formula, symmetry, theory, energy relative to the P6422 phase [meV/atom]
stishovite (SiO2), P42/mnm, r2SCAN meta-GGA, 130.9